Calculated properties

crystal, space group, case, method, remark, result
Cd2SnPbSb4, I-4, -, HSE06 hybrid DFT, -, alloy formation enthalpy from the I-42d parent compounds CdSnSb2 and CdPbSb2 0.197 meV per atom
SrRh2Sn2, I4/mmm, -, DFT (PBEsol), -, "C33 126.3 GPa; C44 38.98 GPa; orientationally averaged unscreened plasma frequency 3.832 eV; ω_p (basal plane) 3.335 eV; ħω_p,c 4.670 eV; orientation-averaged ρλ product 21.07 10⁻¹⁶ Ω m²"
KCd2InSe4, I-42m, -, r2SCAN meta-GGA, doubtful, ε(0) 10.1
SnGe, P3m1, at 4.5 GPa, SCAN, -, density of states within about 0.2 eV of the Fermi energy 0.133 states/eV per atom
Mo3Ru, P4/mmm, -, DFT-LDA, -, density of states within about 0.2 eV of the Fermi energy 1.143 states/eV per atom; mean Fermi speed 3.611 10⁵ m/s
W3VGeSi7, P4mm, -, DFT (PBEsol), without LO-TO splitting, top zone-centre optical mode 434 cm⁻¹
CsPdBr3, C2/m, +3% biaxial strain in the (100) plane, M06-SX, -, calculated E_g^dir 3.161 eV
HfNb3CN3, P3m1, -, SevenNet-l3i5 (machine-learned potential), -, volume 11.4 Å³/atom
La2Al2O2Se3S, Pmc21, on the lattice of La2Ga2O2Se3S, r2SCAN meta-GGA, -, wavenumber of the lowest-lying optical phonon at the Brillouin zone centre (negative if imaginary) 57.03 cm⁻¹
Sn3S5Se, P31m, "+1.5% biaxial strain in the (0001) plane, other dimensions held", HSE06+D3(BJ), -, calculated bandgap 1.94 eV
Sn3SSe2, C2/c, on the lattice of Pb3SSe2, r2SCAN meta-GGA, without LO-TO splitting, top zone-centre optical mode 165 cm⁻¹
CoMoCu, P4/nmm, on the lattice of TiMoCu, r2SCAN meta-GGA, -, average nearest-neighbour interatomic distance 2.567 Å; average nearest-neighbor distance at the 9-coordinate Co site 2.669 Å